Q: What does HSE06 give for NaAlO2 (sodium aluminum oxide) (P6_3/mmc) (lattice parameters set to AgAlO2 values)?
A: The average nearest-neighbour interatomic distance is 1.969 Å and the Na-site bond length averaged over the 2 nearest neighbours is 2.080 Å.

Q: What does PBEsol give for the Mn-Cu-Au compound Mn2CuAu3 (Cmmm) (shear strain of +3.6% between the [001] and [100] directions)?
A: The average nearest-neighbour interatomic distance is 2.686 Å, the minimum distance from Cu to its nearest neighbors is 2.686 Å and the distance from Cu to its farthest first-shell neighbor is 2.879 Å.

Q: What does PBEsol give for MnCu3Fe6Al6 (C2) (+1% biaxial strain in the (010) plane, other dimensions held)?
A: The average nearest-neighbour interatomic distance is 2.425 Å, the minimum distance from Cu to its nearest neighbors is 2.452 Å and the distance from Cu to its farthest first-shell neighbor is 3.057 Å.

Task: estimate the PBEsol result for KAsH4 (C2) (lattice parameters set to RbAsH4 values).
Answer: average nearest-neighbour interatomic distance 1.849 Å and K-site bond length averaged over the 6 nearest neighbours 2.823 Å